PET-OMat-S (machine-learned potential) predicts that lanthanum replacing barium (La_Ba) in Ba1 Pd5 in P6/mmm (1 in 6) has an energy of substitution of -1.6 eV. rVV10 gives a neutral tin vacancy defect (Vac_Sn) (site 2 of 2) in Hf1 S8 Sn2 Zr1 in P2/m (24-atom cell) (remark: doubtful) a net spin magnetisation per cell of 0.227 μ_B and a max. atomic spin moment m_s of 0.040 μ_B. HISS predicts that the (100) surface plane of PdF₄ (palladium tetrafluoride) in Fdd2 (11.5 Å film) has a calculated lowest direct bandgap of 2.496 eV. MACE-MPA-0 (machine-learned potential) predicts that C1 Ge2 Mo2 Y2 in C2/m has a modulus of rigidity (Hill average) of 54.87 GPa, a Hill Young's modulus E_H of 140.4 GPa, a Poisson's ratio (Voigt–Reuss–Hill average) of 0.279, a longitudinal wave velocity of the polycrystalline aggregate of 5.088 km/s, a transverse acoustic velocity v_T in polycrystalline form of 2.816 km/s and a θ_D from the mean sound velocity of 355.9 K.